{"formula": "2 F added to a regular As-As bond near the interface of Al2O3 on the As-terminated (001) face of In0.5Ga0.5As", "case": "1.2 Å into the In0.5Ga0.5As from interface 1, the upper As-terminated (001) face of In0.5Ga0.5As against Al2O3", "xc": "HSE06", "remark": "one site in one model; the passivant doesn't stay bonded at the defect; this method missed its lab check", "Fermi-contact term A_iso for As-75, atom of highest spin density, q = +1 [MHz]": 780.1}
{"formula": "an In vacancy near the interface of pseudomorphic In0.5Ga0.5As on InP(001)", "case": "5.1 Å into the In0.5Ga0.5As from interface 1, at a site bonded to 4 As", "xc": "HSE06", "remark": "one site in one model; this method missed its lab check", "Fermi-contact term A_iso for As-75, atom of highest spin density, q = -2 [MHz]": 307.8}